crystal, space group, functional, remark, result
LiBa2Si3, Fddd, r2SCAN+SOC, "The undoped crystal's own electrons and holes change the coefficient by 10 μV/K or more up to 10¹⁹ per cm³ at 300 K, up to 10²⁰ at 600 K and up to 10²¹ at 900 K, and the second set's often at heavier doping and lower temperature too. Those values, of which some even have their sign reversed, hang on the gap, and on giving electrons and holes the same relaxation time. r2SCAN usually makes a gap too narrow. HSE06 gives these bands a gap of 0.34 eV", undoped Seebeck coefficient with scattering by density of states (900 K) -38 μV/K
Bi2Sb2Te3Se3, R3m, r2SCAN+SOC, "The undoped crystal's own electrons and holes change the coefficient by 10 μV/K or more up to 10¹⁹ per cm³ at 300 K, up to 10²⁰ at 600 K and up to 10²⁰ at 900 K, and the second set's often at heavier doping and lower temperature too. Those values hang on the gap, and on giving electrons and holes the same relaxation time. r2SCAN usually makes a gap too narrow. HSE06 gives these bands a gap of 0.06 eV", undoped Seebeck coefficient with scattering by density of states (300 K) -45 μV/K
Ba3SrSn2, Ibam, r2SCAN+SOC, "The undoped crystal's own electrons and holes change the coefficient by 10 μV/K or more up to 10¹⁸ per cm³ at 300 K, up to 10¹⁹ at 600 K and up to 10²⁰ at 900 K, and the second set's often at heavier doping and lower temperature too. Those values hang on the gap, and on giving electrons and holes the same relaxation time. r2SCAN usually makes a gap too narrow", undoped Seebeck coefficient with scattering by density of states (600 K) -42 μV/K; undoped Seebeck coefficient with scattering by density of states (900 K) 3 μV/K
BaAgAs, P6_3/mmc, HSE06+SOC, -, undoped Seebeck coefficient with scattering by density of states (300 K) -251 μV/K
InS, R3m, r2SCAN+SOC, -, undoped Seebeck coefficient with scattering by density of states (600 K) -994 μV/K
YWC2, Pnma, r2SCAN+SOC, "The undoped crystal's own electrons and holes change the coefficient by 10 μV/K or more up to 10²¹ per cm³ at 300 K, up to 10²¹ at 600 K and up to 10²¹ at 900 K, and the second set's often at heavier doping and lower temperature too. Those values, of which some even have their sign reversed, hang on the overlap, and on giving electrons and holes the same relaxation time. r2SCAN can close a real gap. HSE06 gives these bands no gap", undoped Seebeck coefficient with scattering by density of states (600 K) 15 μV/K; undoped Seebeck coefficient with scattering by density of states (900 K) 12 μV/K
La3AsS6, Cmc2_1, r2SCAN+SOC, -, undoped Seebeck coefficient with scattering by density of states (900 K) 310 μV/K
ZrSe2, P63mc, r2SCAN+SOC, "The undoped crystal's own electrons and holes change the coefficient by 10 μV/K or more up to 10¹⁸ per cm³ at 600 K and up to 10¹⁹ at 900 K, and the second set's often at heavier doping and lower temperature too. Those values hang on the gap, and on giving electrons and holes the same relaxation time. r2SCAN usually makes a gap too narrow. HSE06 gives these bands a gap of 0.92 eV", undoped Seebeck coefficient with scattering by density of states (300 K) 931 μV/K